First-principles data

Ta2W4Ti (space group R-3m)
functional: LDA
density of states N(E) averaged over approximately EF ± 0.2 eV: 0.989 states/eV per atom

Ba2MgCd3Ge4 (space group C222), +1% biaxial strain in the (001) plane
functional: r²SCAN
remark: doubtful
density of states N(E) averaged over approximately EF ± 0.2 eV: 0.304 states/eV per atom

HgAu2ZnGa (space group P3m1)
functional: r²SCAN
remark: without LO-TO splitting
highest phonon wavenumber at q = 0 (without LO–TO splitting): 164 cm^-1

BaP (space group C2/m)
functional: r²SCAN
average volume per atom: 31.1 Å³/atom

Ti2V3Ni (space group R-3m)
functional: PET-OMat-S (machine-learned potential)
GH: 52.14 GPa
E_VRH: 140.1 GPa
C11: 205.4 GPa
C12: 109.7 GPa
C13: 121.6 GPa
C33: 227.3 GPa

SnSi4Ge2C (space group Cm), -4.5% biaxial strain in the (001) plane
functional: GGA-PBEsol
mean in-plane normal stress in the tension-positive convention: -7.147 GPa

Be (space group P6_3/mmc), +5.4% shear strain between [0001] and [11-20]
functional: r²SCAN
resistivity ρ at 300 K: 3.4 μΩ·cm
expt.: unstrained Be (α hcp, P63/mmc): resistivity 4 μΩ cm (293 K)

ordered In0.4Ga0.6As0.8P0.2 (space group I-4m2)
functional: r²SCAN
remark: without LO-TO splitting
highest phonon wavenumber at q = 0 (without LO–TO splitting): 333 cm^-1